Calculated properties

Crystal; Space group; Method; Volume per atom [Å³ per atom]
EuB₃C₃; Pm-3n; DFT-PBE; 8.2